Computed values

NbMo3N4 (P-6m2), P-6m2 order with 12% unlike pairs; PBEsol (remark: doubtful: it includes the strain energy of another functional's geometry); formation energy: -0.77 eV/atom